Computed values

Task: estimate the r²SCAN+rVV10 result for an F atom (bonded to Hf of the surface; accepting an H bond from O) of reacted SiMe3F (split into C3H9Si (on O) and F (on Hf)) on hydroxylated monoclinic HfO$_2$($\bar{1}$11) surface (2.3 terminal OH/nm², 2.3 bridging OH/nm²) (θ = 0.76 nm⁻²) (remark: other products may be lower).
Answer: F–Hf(surf) bond length 2.01 Å, H···A hydrogen-bond length (accepted from O) 1.53 Å and height above the topmost non-hydrogen atom of the adsorbate-free surface 0.4 Å